Computed values

1. rhombohedral Cd₃Zn₂SSe₄ in R3m, rhombohedral: Stillinger-Weber (force field) bulk modulus B0 60 GPa
2. tetragonal KLaBr₄ in P4/mmm, tetragonal: LDA+SOC bulk modulus B0 30 GPa
3. tetragonal Sc₅Ag₄Sn in P4/mmm, tetragonal: PET-OMat-S (machine-learned potential) bulk modulus B0 75 GPa
4. cubic MnCuCoAl in F-43m, cubic: DFT (r2SCAN) bulk modulus B0 134 GPa
5. zinc-blende BeSe in F-43m: PET-MAD-S 1.6 (machine-learned potential) bulk modulus B0 77 GPa; vs lab value: bulk modulus 92.2 GPa
6. orthorhombic MgCdHg₂S₄ in Pmm2, orthorhombic: PET-OMAD-S (machine-learned potential) bulk modulus B0 58 GPa
7. AuAg4In in Cmmm: DFT (PBEsol) bulk modulus B0 117 GPa
8. rhombohedral MgSc₂SiS₆ in R-3, rhombohedral: DFT (PBEsol) bulk modulus B0 67 GPa